1. Mg4Nb2O9 in P-3c1: HSE06 hybrid DFT net magnetization 0.0 μB/atom
2. Sr2ZnF6 in I4/mmm: r2SCAN meta-GGA net magnetization 0.0 μB/atom
3. CsK(OH)$_2$·4H$_2$O in P4mm: r2SCAN+rVV10 net magnetization 0.0 μB/atom
4. K$_2$CrCl$_4$ in P2$_1$/c: r2SCAN+rVV10 (remark: the magnetic order is undecided) net magnetization 0.6 μB/atom
5. LiAgCoF$_6$ in Pc: r2SCAN meta-GGA net magnetization 0.0 μB/atom
6. vacancy-ordered double perovskite Cs$_2$HfBr$_6$ in Fm-3m: HSEsol net magnetization 0.0 μB/atom
7. Fe$_3$B$_2$ in Immm: r2SCAN meta-GGA net magnetization 1.4 μB/atom
8. NaLiAlSb in F-43m: HSE06 hybrid DFT net magnetization 0.0 μB/atom
9. Li$_4$UZrN$_4$ in C2/m: r2SCAN meta-GGA net magnetization 0.0 μB/atom
10. Co5NiPt2 in P4/mmm: r2SCAN meta-GGA net magnetization 1.4 μB/atom
11. SrI2 in Pnma: vdW-DF3-opt2 net magnetization 0.0 μB/atom
12. TaOsSb in F-43m: r2SCAN meta-GGA net magnetization 0.0 μB/atom
13. K3Fe4S6 in C2/m: GGA-PBEsol net magnetization 0.0 μB/atom
14. SrHgSiS$_4$ in I-4: r2SCAN+rVV10 net magnetization 0.0 μB/atom
15. Ni$_3$InH in P6$_3$/mmc: GGA-PBE net magnetization 0.0 μB/atom
16. CsNbCl$_6$ in P-31c: GGA-PBE net magnetization 0.0 μB/atom
17. Mn$_2$GeSiTe$_6$ in R3: r2SCAN meta-GGA net magnetization 0.8 μB/atom
18. SnGe$_4$Te$_5$ in R3m: r2SCAN+rVV10 net magnetization 0.0 μB/atom
19. AgSn$_2$P$_2$ in R-3m: r2SCAN meta-GGA net magnetization 0.0 μB/atom
20. CaAcV$_2$O$_6$ in Imm2: r2SCAN meta-GGA net magnetization 0.0 μB/atom
21. Na$_4$Al$_2$Si$_4$O$_{13}$ in I-42m: r2SCAN meta-GGA net magnetization 0.0 μB/atom
22. RbTlAu2S4 in P4/mnc: HSE06 hybrid DFT net magnetization 0.0 μB/atom
23. LiTc in P-6m2: r2SCAN meta-GGA net magnetization 0.0 μB/atom
24. CrTi$_2$O$_5$ in Cmcm: GGA-PBE net magnetization 0.5 μB/atom
25. La$_2$GaAlO$_6$ in R-3: GGA-PBE net magnetization 0.0 μB/atom
26. RbInO$_2$ in R-3m: HSE06 hybrid DFT net magnetization 0.0 μB/atom
27. Li$_4$MoO$_5$ in I4: r2SCAN meta-GGA net magnetization 0.0 μB/atom
28. Ge$_2$Te in R3m: r2SCAN+D4 net magnetization 0.0 μB/atom
29. SrCeScO$_4$ in Cmc2$_1$: r2SCAN+U (remark: the magnetic order is undecided) net magnetization 0.1 μB/atom
30. Cs$_3$TaTe$_5$ in Cmc2$_1$: r2SCAN meta-GGA net magnetization 0.0 μB/atom
31. TlC$_4$Br in Immm: r2SCAN+rVV10 net magnetization 0.0 μB/atom
32. chalcopyrite-type ZnSnSb$_2$: r2SCAN meta-GGA net magnetization 0.0 μB/atom